1. monoclinic Cu1 Ir2 Y2 (space group C2/c, #15), 193Ir Mössbauer spectrum: r2SCAN quadrupole splitting (Ir) -5.82 mm/s, field gradient Vzz (Ir) -36.0 ×10²¹ V/m², field gradient's asymmetry (Ir) 0.55
2. tetragonal Al1 Au2 Sc3 (space group P4/mmm, #123), 197Au Mössbauer spectrum: r2SCAN quadrupole splitting (Au) -0.49 mm/s, field gradient Vzz (Au) -4.61 ×10²¹ V/m², field gradient's asymmetry (Au) 0.00
3. tetragonal As2 Ir2 K1 (space group I4/mmm, #139), 193Ir Mössbauer spectrum: r2SCAN quadrupole splitting (Ir) 1.84 mm/s, field gradient Vzz (Ir) 11.9 ×10²¹ V/m², field gradient's asymmetry (Ir) 0.00
4. YTiIr2Ga (space group I-4m2), 193Ir Mössbauer spectrum: r2SCAN quadrupole splitting (Ir) -5.62 mm/s, field gradient Vzz (Ir) -35.0 ×10²¹ V/m², field gradient's asymmetry (Ir) 0.50
5. Y4RuIr (space group P21/c), 193Ir Mössbauer spectrum: r2SCAN quadrupole splitting (Ir) -2.47 mm/s, field gradient Vzz (Ir) -16.0 ×10²¹ V/m², field gradient's asymmetry (Ir) 0.14
6. orthorhombic Au1 In2 Pt2 (space group Immm, #71), 197Au Mössbauer spectrum: r2SCAN quadrupole splitting (Au) 2.89 mm/s, field gradient Vzz (Au) 27.0 ×10²¹ V/m², field gradient's asymmetry (Au) 0.22
7. tetragonal B1 Ir1 Mg1 Rh2 (space group P4/mmm, #123), 193Ir Mössbauer spectrum: r2SCAN quadrupole splitting (Ir) -4.30 mm/s, field gradient Vzz (Ir) -27.9 ×10²¹ V/m², field gradient's asymmetry (Ir) 0.00
8. trigonal Au1 Li2 Mg6 (space group P-3m1, #164), 197Au Mössbauer spectrum: r2SCAN quadrupole splitting (Au) 0.31 mm/s, field gradient Vzz (Au) 2.91 ×10²¹ V/m², field gradient's asymmetry (Au) 0.00